{"formula": "Hf2CrSi2", "sg": "C2/m", "case": "spins ferromagnetic", "xc": "PBEsol", "magnetic moment [μB/atom]": 0.15}
{"formula": "Fe5Al3", "sg": "Cmmm", "case": "+1.5% uniaxial strain along [001], other dimensions held", "xc": "PBEsol", "magnetic moment [μB/atom]": 0.43}
{"formula": "monoclinic SrVO3 (strontium vanadium oxide)", "sg": "P2_1/m, #11", "xc": "AM05+U", "magnetic moment [μB/atom]": 0.20}
{"formula": "IrCoPbO6", "sg": "P-31m", "xc": "vdW-DF-cx", "magnetic moment [μB/atom]": 0.04}